Simulation summary

formula & case & theory & remark & result \\
\hline
clean Si(001)-2×1 & band of the rock of AsH2 bonded to Si (one mode per cell) at the reacting site after the step AsH3(g) → AsH2* + H* (at the two atoms of one dimer (bare Si and bare Sn)), 2.4 nm² cell & r2SCAN+rVV10 & not checked against measurements; the product may have lower forms & integrated IR absorption intensity per cell, polarised along the surface normal 2.0 km/mol \\
α-Al$_{2}$O$_{3}$(0001) (hydroxylated, bridging OH: 15.3 nm⁻²) & band of the symmetric Al-O stretch of OH bonded to two Al and Ru (mixed with the Al-O stretch of O bonded to two Al and Ru; one mode per cell) at the reacting site after the step O-H* + RuCp2 → O-Ru(C5H5)* + CpH, 1.4 nm² cell & r2SCAN+rVV10 & not checked against measurements; the product may have lower forms; less sure, as it couples to atoms that were held & integrated IR absorption intensity per cell, polarised along the surface normal 56 km/mol \\
hydroxylated (101) face of α-cristobalite SiO$_{2}$ with 4.9 OH nm⁻² present as single silanols & band of the skeletal bend at N bonded to two C and Mo (mixed with the skeletal bend at Mo bonded to three N and O; torsion of CH3 bonded to N; one mode per cell) at the reacting site before the step O-Mo(NMe2)3* → O-MoH(NMe2)2* + MeN=CH2 (earlier: Mo(NMe2)4 binds at O-H and loses NMe2 as HNMe2), 1.6 nm² cell & r2SCAN+rVV10 & not checked against measurements; less sure, as it couples to atoms that were held & integrated IR absorption intensity per cell, polarised along the surface normal 3.2 km/mol \\
bare Ir(111) & band of the umbrella of CH3 bonded to Pt (2 modes per cell) at the reacting site after the step Pt(MeCp)Me3 → Pt(MeCp)Me2* + Me*, 1.0 nm² cell & rev-vdW-DF2 & not checked against measurements; other bonds also changed, which the equation doesn't show; the product may have lower forms & integrated IR absorption intensity per cell, polarised along the surface normal 6.9 km/mol \\
amorphous InGaZnO4 with 6.9 OH per nm² & band of the Al-O stretch of OH bonded to Al (mixed with the Al-O stretch of O bonded to Al, Ga and Zn; the higher in wavenumber of 2 such; one mode per cell) at the reacting site after the step O-AlMe(OiPr)* + H2O → O-Al(OH)(OiPr)* + CH4 (earlier: AlMe2(OiPr) monomer binds at O-H and loses Me as CH4), 1.2 nm² cell & PBEsol & not checked against measurements; one small patch, and a learned potential made the glass; the product may have lower forms & integrated IR absorption intensity per cell, polarised along the surface normal 110 km/mol \\
(SH + H)/Ge(100)-(2×1) with one pair on every dimer and all pairs oriented alike along the row & band of the rock of CH3 bonded to N (mixed with the antisymmetric deformation of CH3 bonded to N; the highest in wavenumber of 3 such; 3 modes per cell) at the reacting site after the step S-H* + Hf(NMe2)4 → S-Hf(NMe2)3* + HNMe2, 1.3 nm² cell & rev-vdW-DF2 & not checked against measurements; the product may have lower forms & integrated IR absorption intensity per cell, polarised along the surface normal 15 km/mol \\
β-Si3N4(0001) with 6.0 NH2 and 6.0 NH per nm² & band of the bend of NH bonded to two Si (2 modes per cell) at the reacting site before the step N-H* + SiCl4 → N-SiCl3* + HCl, 1.5 nm² cell & PBEsol & not checked against measurements; rough, from few k-points & integrated IR absorption intensity per cell, summed over both in-plane polarisations 400 km/mol \\
adsorbate-free Mo(110) & band of the bend of CH bonded to two C and Mo (mixed with the C-C stretch of CH bonded to two C and Mo; bend of CH bonded to two C and two Mo; the highest in wavenumber of 3 such; one mode per cell) at the reacting site after the step C5H5* → C5H4* + H* (earlier: Cp is adsorbed alone), 1.1 nm² cell & r2SCAN+rVV10 & not checked against measurements; the product may have lower forms & integrated IR absorption intensity per cell, polarised along the surface normal 0.7 km/mol \\
hydroxylated monoclinic HfO$_{2}$($\bar{1}$11) slab carrying 2.3 bridging and 2.3 terminal OH groups per square nanometer & band of the symmetric Hf-O stretch of OH bonded to two Hf (mixed with the symmetric Hf-O stretch of O bonded to two Hf; 3 modes per cell) at the reacting site before the step (O)2HfCl2* + H2O → (O)2HfCl(OH)* + HCl (earlier: HfCl4 binds at O-H and loses Cl as HCl, then the grafted group loses Cl as HCl to another O-H), 1.3 nm² cell & PBEsol & not checked against measurements; less sure, as it couples to atoms that were held; rough, from few k-points & integrated IR absorption intensity per cell, summed over both in-plane polarisations 160 km/mol \\
adsorbate-free Rh(111) & band of the skeletal bend at CH bonded to two C and Ru (mixed with the skeletal bend at Ru bonded to five C and three Rh; bend of CH bonded to two C and Ru; the higher in wavenumber of 2 such; 2 modes per cell) at the reacting site after the step RuCp2 → Ru(C5H5)* + C5H5*, 1.0 nm² cell & PBEsol & not checked against measurements; the product may have lower forms & integrated IR absorption intensity per cell, polarised along the surface normal 0.5 km/mol \\
clean GaN(10$\bar{1}$0) slab & band of the Hf-N stretch of N bonded to two C and Hf (mixed with the rock of CH3 bonded to N; one mode per cell) at the reacting site after the step Hf(NMe2)4 → Hf(NMe2)3* + NMe2*, 1.0 nm² cell & PBEsol & not checked against measurements; the product may have lower forms; rough, from few k-points & integrated IR absorption intensity per cell, summed over both in-plane polarisations 9.3 km/mol \\
ZB ZnS(110) at a coverage of 1 H$_{2}$S per top-layer Zn (2/3 as H$_{2}$S*, 1/3 as SH* + H*) & band of the S-H stretch of SH bonded to Zn (mixed with the free S-H stretch of hydrogen-bonded SH2 bonded to Zn; one mode per cell), 1.2 nm² cell & PBEsol & not checked against measurements & integrated IR absorption intensity per cell, polarised along the surface normal 0.0 km/mol \\
bare Ru(0001) & band of the antisymmetric C-H stretch of CH3 bonded to three Ru (2 modes per cell) at the reacting site after the step OMe* → O* + CH3* (earlier: OMe is adsorbed alone), 1.0 nm² cell & rev-vdW-DF2 & not checked against measurements; the product may have lower forms & integrated IR absorption intensity per cell, polarised along the surface normal 0.0 km/mol \\